Computed values

r2SCAN+rVV10 predicts that the (11-20) face of rhombohedral FeO(OH) [R3m, no. 160] has an E_surf of 1.23 J/m2. Experiment gives FeO(OH) (lepidocrocite (γ), Cmcm) a mean surface energy of 0.62 J/m² (surface enthalpy, unhydrated surface).
r2SCAN+D4 predicts that the (10-13) surface of GaGeSe [P3m1] has an E_surf of 0.71 J/m2.
r2SCAN gives the (110) face of monoclinic Li2BaW2O8 [P21/c, no. 14] an E_surf of 0.44 J/m2.
r2SCAN gives the (010) face of orthorhombic CdSb2 [Pna21, no. 33] an E_surf of 0.41 J/m2.
r2SCAN predicts that the (510) face of orthorhombic Sr7LaPt2 [Cmmm, no. 65] has an E_surf of 0.40 J/m2.
r2SCAN predicts that the (201) face of orthorhombic LiVO3 [Pbcn, no. 60] (remark: perhaps lowered by a distortion) has an E_surf of 0.56 J/m2.
PBEsol gives the (10-10) face of hexagonal Sc2Nb2SnC3 [P63/mmc, no. 194] an E_surf of 1.84 J/m2.
r2SCAN predicts that the (110) face of zinc-blende Ge0.5Si0.5 has an E_surf of 1.44 J/m2.
r2SCAN predicts that the (110) face of tetragonal Li2Ti3Pt2AuIn3 [I-4m2, no. 119] has an E_surf of 1.72 J/m2.
r2SCAN+rVV10 gives the (100) surface of TlHg3Cd3SnAs3Se12 [P1] an E_surf of 0.42 J/m2.
r2SCAN predicts that the (114) face of orthorhombic Co7Ni8Ga [Pmm2, no. 25] has an E_surf of 2.15 J/m2.
PBEsol predicts that the (10-10) face of hexagonal YCuZn4 [P-6m2, no. 187] has an E_surf of 1.43 J/m2.
r2SCAN+rVV10 predicts that the (110) face of monoclinic Cs2Ge2Te5 [C2/c, no. 15] has an E_surf of 0.21 J/m2.
r2SCAN predicts that the (100) face of cubic Ti4O3N [Pm-3m, no. 221] has an E_surf of 1.06 J/m2.
r2SCAN predicts that the (01-12) face of rhombohedral GaCr(BO3)2 [R-3, no. 148] has an E_surf of 1.34 J/m2.
r2SCAN+U predicts that the (01-12) face of rhombohedral Cu3BO3 [R-3c, no. 167] has an E_surf of 0.41 J/m2.